Simulation summary

[ωB97M-V/SMD//B3LYP-D4] the aqueous oxidation of the Si-P bond of Si(OH)3-PH2 (a cluster model of phosphorus-doped silicon) by H2O2, 3 further explicit waters, etchant at 1 mol/L, multistep oxidation (remark: this method missed its lab check; a lower path may exist): gas-phase electronic energy component of the Gibbs free energy of activation at 25 °C = -14.9 kJ/mol, implicit solvation contribution to the free energy barrier at 25 °C = 63.7 kJ/mol, ZPE contribution to ΔG‡ at 25 °C = 7.1 kJ/mol, thermal contribution to the activation enthalpy (excluding zero-point energy) at 25 °C = -5.4 kJ/mol, -TΔS term in the Gibbs free energy barrier at 25 °C = 63.3 kJ/mol
[ωB97M-V/SMD//B3LYP-D4] the aqueous cleavage of the Si-Si bond of SiF3-SiF3 (a cluster model of silicon) by HF, 3 further explicit waters, etchant at 1 mol/L, associative path (remark: this method missed its lab check; rough, as its top isn't a saddle): gas-phase electronic energy component of the Gibbs free energy of activation at 25 °C = 30.3 kJ/mol, implicit solvation contribution to the free energy barrier at 25 °C = 33.9 kJ/mol, ZPE contribution to ΔG‡ at 25 °C = -3.2 kJ/mol, thermal contribution to the activation enthalpy (excluding zero-point energy) at 25 °C = 0.9 kJ/mol, -TΔS term in the Gibbs free energy barrier at 25 °C = -2.3 kJ/mol
[ωB97M-V/SMD//B3LYP-D4] oxidation of edge-site Si(OH)-H at its Si-H bond on a Si₁₀ cage cluster capped with H (a model of the silicon (100) surface) by H2O2 in the presence of HF in water, stepwise oxidation mechanism, with 3 additional explicit waters, etchant as a preformed complex at 1 M (remark: this method missed its lab check): gas-phase electronic energy component of the Gibbs free energy of activation at 25 °C = 68.1 kJ/mol, implicit solvation contribution to the free energy barrier at 25 °C = -9.3 kJ/mol, ZPE contribution to ΔG‡ at 25 °C = -7.2 kJ/mol, thermal contribution to the activation enthalpy (excluding zero-point energy) at 25 °C = -0.4 kJ/mol, -TΔS term in the Gibbs free energy barrier at 25 °C = 55.4 kJ/mol
[ωB97M-V/SMD//B3LYP-D4] aqueous cleavage of the Zn-O bond of Zn(OH)(H2O)2-OZn(OH)(H2O)2 (a cluster model of an oxide of In, Ga, Zn or Sn, such as IGZO or ITO) by water (helped by NH3), hydrolytic pathway, 1 M etchant, 3 added explicit waters (remark: this method missed its lab check; the metal has fewer neighbors than in many solids, so may react far more easily than its film; the metal may hold too few waters; ωB97M-V's barriers on metals are below measured ones; forms with a further bridge, which can be much lower, were left out): gas-phase electronic energy component of the Gibbs free energy of activation at 25 °C = 27.1 kJ/mol, implicit solvation contribution to the free energy barrier at 25 °C = 34.0 kJ/mol, ZPE contribution to ΔG‡ at 25 °C = -5.1 kJ/mol, thermal contribution to the activation enthalpy (excluding zero-point energy) at 25 °C = -1.0 kJ/mol, -TΔS term in the Gibbs free energy barrier at 25 °C = 2.3 kJ/mol
[ωB97M-V/SMD//B3LYP-D4] aqueous Hf–N bond cleavage by H2O in Hf(OH)3-NHHf(OH)3 (oxidized Hf nitride surface cluster), hydrolysis in pure H₂O, 3 explicit waters in addition to the reactants (remark: this method missed its lab check; the metal has fewer neighbors than in many solids, so may react far more easily than its film; the metal may hold too few waters; ωB97M-V's barriers on metals are below measured ones; forms with a further bridge, which can be much lower, were left out): gas-phase electronic energy component of the Gibbs free energy of activation at 25 °C = 76.9 kJ/mol, implicit solvation contribution to the free energy barrier at 25 °C = -20.7 kJ/mol, ZPE contribution to ΔG‡ at 25 °C = 4.8 kJ/mol, thermal contribution to the activation enthalpy (excluding zero-point energy) at 25 °C = -5.3 kJ/mol, -TΔS term in the Gibbs free energy barrier at 25 °C = 13.0 kJ/mol
[ωB97M-V/SMD//B3LYP-D4] Si-C scission of Si(OH)3-CH2F by F⁻ in water, modelling a low-k film before or after plasma exposure, 3 additional explicit water molecules, 1 M etchant, associative mechanism (remark: this method missed its lab check): gas-phase electronic energy component of the Gibbs free energy of activation at 25 °C = -42.6 kJ/mol, implicit solvation contribution to the free energy barrier at 25 °C = 98.7 kJ/mol, ZPE contribution to ΔG‡ at 25 °C = 10.0 kJ/mol, thermal contribution to the activation enthalpy (excluding zero-point energy) at 25 °C = -4.7 kJ/mol, -TΔS term in the Gibbs free energy barrier at 25 °C = 65.4 kJ/mol
[ωB97M-V/SMD//B3LYP-D4] the aqueous cleavage of the Ge-O bond of Ge(OH)F2-OSiH3 (a cluster model of SiGe's oxide) by F⁻, 3 further explicit waters, etchant at 1 mol/L, associative path (remark: this method missed its lab check): gas-phase electronic energy component of the Gibbs free energy of activation at 25 °C = 142.5 kJ/mol, implicit solvation contribution to the free energy barrier at 25 °C = -109.8 kJ/mol, ZPE contribution to ΔG‡ at 25 °C = -6.3 kJ/mol, thermal contribution to the activation enthalpy (excluding zero-point energy) at 25 °C = -2.2 kJ/mol, -TΔS term in the Gibbs free energy barrier at 25 °C = 7.4 kJ/mol
[ωB97M-V/SMD//B3LYP-D4] aqueous cleavage of the Si-N bond of Si(SiH3)2(NH2)-NHSiH3 (a cluster model of silicon-rich nitride) by F⁻, 3 additional explicit water molecules, 1 M etchant, associative mechanism (remark: this method missed its lab check; rough, as its top isn't a saddle; ωB97M-V's Si-N barriers are far below those from measured etch rates): gas-phase electronic energy component of the Gibbs free energy of activation at 25 °C = -44.9 kJ/mol, implicit solvation contribution to the free energy barrier at 25 °C = 58.8 kJ/mol, ZPE contribution to ΔG‡ at 25 °C = 4.7 kJ/mol, thermal contribution to the activation enthalpy (excluding zero-point energy) at 25 °C = -2.5 kJ/mol, -TΔS term in the Gibbs free energy barrier at 25 °C = 61.8 kJ/mol